According to r²SCAN, Ti at the (21-31) twin boundary in hcp Ru (substituting for Ru, 1.07 solute atoms per nm²) has a shortest Ti–Ru interatomic distance of 2.49 Å, a Bader charge of the Ti solute of 1.46 e and an increase in normal expansion over the pure, solute-free grain boundary of 0.02 Å.